Fm-3m Ag(100) on R-3m CuAlO2(01-12) was studied in r²SCAN+rVV10, where its minimum interfacial distance equals 2.64 Å and its interfacial dipole equals 0.522 eV.